1. O-covered Ir(111) (0.25 ML, fcc sites, 2×2), surface Ir atom (bonded to 9 Ir, and to Cl of the adsorbate; 1.2 Å below the adsorbate-free surface's top heavy atom) beside intact adsorbed SiMeCl3, coverage 0.98 per nm²: r2SCAN ΔSCF on r2SCAN+rVV10 geometries (remark: its lab check passed, but had no case like this; at best metastable, as a reacted form is lower) core-level Ir 4f7/2 binding energy (from the Fermi level, calibrated to one measured line) 60.26 eV, core-level Ir 4f7/2 binding-energy shift (relative to the substrate's own line) -0.55 eV, initial-state part of the Ir 4f7/2 shift (relative to the substrate's own line) -0.55 eV, final-state (screening) part of the Ir 4f7/2 shift (relative to the substrate's own line) 0.00 eV